DFT results

We ran r²SCAN on the carbon-tantalum pair (C_O–Ta_Hf) in monoclinic HfO2 (charge -1, at a 4-fold site of O, C1 symmetry, local vibrational mode: the only one, mainly a stretch of Ta-C) (remark: its lab check passed, but had no case like this) and found that its ¹²C→¹³C isotope shift of the harmonic frequency for the defect's C atom is -29.8 cm⁻¹. When Hf on Al's site next to interstitial H in α-Al2O3 (R-3c) (charge -2, C1 symmetry, local vibrational mode: the 2nd highest of 3) is calculated with r²SCAN, the deuterium isotopic shift Δν in the harmonic approximation (D substituted for the defect H) is -498.3 cm⁻¹ and the ν(H)/ν(D) (harmonic, H → D at the defect) is 1.395. We ran r²SCAN on the magnesium-hydrogen pair (Mg_Si–H_i) in 4H-SiC (4H polytype, charge 0, C1 but nearly Cs symmetry, local vibrational mode: the 2nd highest of 3, a bend or wag of H across its bond to C) (remark: a nearby empty level may soften the modes too much) and found that its ¹²C→¹³C isotope shift of the harmonic frequency for one C atom 1.08 Å from the defect's H is -6.4 cm⁻¹. We ran r²SCAN on the vacancy-hydrogen pair (V_Si–H_i) in diamond cubic Si (#227) (charge +1, C3v symmetry, local vibrational mode: the highest of 2, mainly a stretch of Si-H) and found that its deuterium isotopic shift Δν in the harmonic approximation (D substituted for the defect H) is -617.8 cm⁻¹, its ν(H)/ν(D) (harmonic, H → D at the defect) is 1.392 and its change in harmonic wavenumber when one silicon-28 atom 1.48 Å from the defect's hydrogen is replaced by silicon-30 is -2.3 cm⁻¹. We ran r²SCAN on the boron-fluorine pair (B_Si–F_O) in zircon-type HfSiO4 (charge 0, Cs symmetry, local vibrational mode: the 2nd highest of 3) (remark: its lab check passed, but had no case like this; may lie within the host's longitudinal optical band) and found that its ¹¹B→¹⁰B isotope shift of the harmonic frequency for the defect's B atom is 30.3 cm⁻¹. We ran r²SCAN on the oxygen-oxygen pair (O_i–O_i) in beta-Ga2O3 (charge +2, at a 3-fold site of O, C1 symmetry, local vibrational mode: the highest of 2, shared by the defect's O and O) (remark: its lab check passed, but had no case like this) and found that its harmonic isotopic frequency shift on replacing ¹⁶O with ¹⁸O at both O sites of the defect is -37.1 cm⁻¹. We ran r²SCAN on the lithium-hydrogen pair (Li_Al–H_i) in 2H-AlN (charge 0, Cs but nearly C3v symmetry, local vibrational mode: the only one, mainly a stretch of N-H) and found that its deuterium isotopic shift Δν in the harmonic approximation (D substituted for the defect H) is -961.6 cm⁻¹, its ν(H)/ν(D) (harmonic, H → D at the defect) is 1.374 and its harmonic wavenumber shift Δν for ¹⁵N-for-¹⁴N substitution at one nitrogen atom 1.01 Å from the defect's hydrogen is -6.7 cm⁻¹. We ran r²SCAN on Al on Si's site next to interstitial Cu in alpha-quartz SiO2 (P3221) (charge 0, C1 symmetry, local vibrational mode: the only one, mostly of atoms other than the defect's Al, in a phonon gap) (remark: its lab check passed, but had no case like this) and found that its ¹⁶O → ¹⁸O isotope shift of the harmonic frequency for an O atom 1.78 Å from the defect Al atom is -32.3 cm⁻¹. We ran r²SCAN on the nitrogen-silicon pair (N_O–Si_Ga) in ZnGaInO4 (#10) (Ga and Zn ordered in rows, charge +1, C1 symmetry, local vibrational mode: the 3rd highest of 4) (remark: its lab check passed, but had no case like this) and found that its ²⁸Si→³⁰Si isotope shift of the harmonic frequency for the defect's Si atom is -0.6 cm⁻¹ and its change in harmonic vibrational frequency on ¹⁵N labelling of the ¹⁴N atom of the defect is -6.1 cm⁻¹. When the nitrogen-nitrogen pair (N_i–N_i) in alpha-GaN (charge +2, Cs symmetry, local vibrational mode: the 5th highest of 8 found about its light atoms, in a phonon gap) is calculated with r²SCAN (remark: its lab check passed, but had no case like this; the defect has a further local mode, which wasn't calculated), the change in harmonic vibrational wavenumber upon ¹⁵N labeling of both ¹⁴N atoms in the defect is -2.5 cm⁻¹. When Hf on Zr's site next to interstitial H in monoclinic ZrO2 (P21/c) (charge +1, C1 symmetry, local vibrational mode: the highest of 2, mainly a stretch of O-H) is calculated with r²SCAN, the deuterium isotopic shift Δν in the harmonic approximation (D substituted for the defect H) is -958.3 cm⁻¹, the ν(H)/ν(D) (harmonic, H → D at the defect) is 1.375 and the ¹⁶O → ¹⁸O isotope shift of the harmonic frequency for an O atom 0.98 Å from the defect H atom is -10.9 cm⁻¹. When B on Mg's site next to F on O's site in MgO (Fm-3m) (charge +1, Cs symmetry, local vibrational mode: the 3rd highest of 3) is calculated with r²SCAN (remark: its lab check passed, but had no case like this), the ¹¹B→¹⁰B isotope shift of the harmonic frequency for the defect's B atom is 21.0 cm⁻¹.